crystal  space group  case  method  remark  result  measured
monoclinic GePtO4  P2/m  -  DFT-HSE06  -  theoretical band gap 1.49 eV  -
tetragonal WSn2  I4/mcm  -  rSCAN  -  density of states within about 0.2 eV of the Fermi energy 0.431 states/eV per atom  -
trigonal ZrTaN2  P-3m1  -  PET-OMAD-S (machine-learned potential)  -  E_f -1.35 eV/atom  -
Sr8BaLaZn2  I4/mmm  -  MACE-MPA-0 (machine-learned potential)  -  E_f -0.01 eV/atom  -
monoclinic Ba2Ag5LaSe5S  Cm  +1% biaxial strain parallel to (010)  DFT-PBEsol  -  strain energy 1.349 meV atom⁻¹; average in-plane stress (tensile positive) 0.864 GPa  -
hexagonal Sb2Te  -  [1-100] axis strained uniaxially by +1.6%  vdW-DF  -  atomic volume 37.2 Å3/atom  -
cubic W6PtAl  Pm-3  -  DFT (LDA)  -  density of states within about 0.2 eV of the Fermi energy 0.430 states/eV per atom  -
orthorhombic YRhIn2  Cmcm  +1.6% biaxial strain parallel to (100)  DFT-HSE06  -  atomic volume 21.8 Å3/atom  -
stishovite (silica)  -  -  DFT-r2SCAN  -  G_Hill 228.1 GPa; aggregate Young's modulus Y (VRH) 550.2 GPa; c11 457.1 GPa; c12 206.0 GPa; c13 194.0 GPa  shear modulus = 220 GPa (stishovite, 298 K, Voigt-Reuss-Hill average), Young's modulus = 536.16 GPa (stishovite, 298 K, isotropic aggregate average from single-crystal elastic constants), C11 = 453 GPa (stishovite (rutile structure), 298 K), C12 = 211 GPa (stishovite (rutile structure), 298 K), C13 = 203 GPa (stishovite (rutile structure), 298 K)
ScAgSe2  P3m1  -  DFT-HSE06  -  E_f -1.30 eV/atom  -
trigonal Mg2Al2S3Te2  P-3m1  (0001) biaxial strain, ε∥ = -2.4%, ε⊥ = 0  MACE-MPA-0+D3(BJ) (machine-learned potential)  without LO-TO splitting  maximum zone-center phonon frequency (no LO-TO splitting) 568 cm-1  -
trigonal MgZn5O6  P-3m1  [0001] axis strained uniaxially by +1%  mBEEF  doubtful: the cell may not be fully relaxed  strain energy 1.636 meV atom⁻¹; applied uniaxial stress (σ > 0 for tension) 2.307 GPa  -
trigonal Ga2B4As3N3  P3m1  -  DFT-PBEsol  without LO-TO splitting  maximum zone-center phonon frequency (no LO-TO splitting) 1015 cm-1  -
KAg2PO3S  Cm  on the lattice of KNa2PO3S  DFT-HSE06  -  theoretical band gap 2.62 eV  -
Pt2Ge  P63/mmc  on the lattice of Ni2Ge  DFT-PBEsol  without LO-TO splitting  maximum zone-center phonon frequency (no LO-TO splitting) 364 cm-1  -
tetragonal SrLa2Hg3  P4/mmm  [100], [001] shear strain component = +4.5%  vdW-DF2  -  density of states within about 0.2 eV of the Fermi energy 1.001 states/eV per atom; strain energy 3.871 meV atom⁻¹; shear stress component 0.894 GPa  -
tetragonal ScAl5N6  P-4m2  -1.6% biaxial strain parallel to (110)  DD-RSH-CAM  -  theoretical band gap 4.57 eV  -
Y3CuSnS7  P63  +3% biaxial strain in the (0001) plane  DFT-PBEsol  -  lowest q = 0 optical phonon frequency ν_opt (minus sign if imaginary) 56.48 cm-1; orientationally averaged electronic relative permittivity εr,∞ 8.558; directionally averaged long-wavelength refractive index 2.925; birefringence Δn (ne − no) -0.015  -
monoclinic Mg2HfO4  C2/m  -  DFT-PBEsol  -  atomic volume 12.7 Å3/atom  -
tetragonal Hf3TaNb2Au2  I4mm  -  DFT-PBEsol  -  bulk elastic modulus 161 GPa  -
CaY3  Pmm2  -  SCAN  -  atomic volume 34.5 Å3/atom  -
orthorhombic Zr2V2CN3  Cmmm  -  DFT-r2SCAN  -  density of states within about 0.2 eV of the Fermi energy 0.477 states/eV per atom  -
tetragonal TaGe2 (tantalum digermanide)  I4/mmm  -  BEEF-vdW  -  E_f -0.12 eV/atom  -
triclinic NaTe  P-1  -  DFT-HSE06  -  theoretical minimum direct band gap 1.369 eV  -
trigonal ZrNiAuAl  P-3m1  -  DFT-PBEsol  -  lowest q = 0 optical phonon frequency ν_opt (minus sign if imaginary) 92.23 cm-1; basal-plane resistivity due to electron-phonon scattering at 300 K 28.76 μΩ cm; c-axis resistivity due to electron-phonon scattering at 300 K 75.30 μΩ cm; electron-phonon mass enhancement parameter λ 0.297; electronic mean free path ℓ at 300 K 6.165 nm  -
MoTlOCl4  C2  -0.75% biaxial strain in the (100) plane  DFT-r2SCAN  -  largest single-site spin moment (m_max) 0.468 μB  -
rhombohedral Na5NCl2  R-3m  -  vdW-DF3-opt2  -  atomic volume 21.1 Å3/atom  -
tetragonal Ni5InP  P4/mmm  -  DFT-r2SCAN  -  density of states within about 0.2 eV of the Fermi energy 0.209 states/eV per atom  -
triclinic Mg3Zn3S2Se2Te2  P1  -  DFT-PBEsol  doubtful  direction-averaged hole mass mh (harmonic mean) 0.629 m0  -
rock salt chromium monocarbide  -  -1.6% biaxial strain parallel to (110)  DFT-HSE06  -  magnetic moment per atom 0.99 μB per atom  -
rhombohedral Cs2SrS2O8  R-3m  -  RS-DDH  -  theoretical minimum direct band gap 9.538 eV  -
BeZn3TeS3  Cm  -  BLYP  doubtful: it includes the strain energy of another functional's geometry  E_f -0.76 eV/atom  -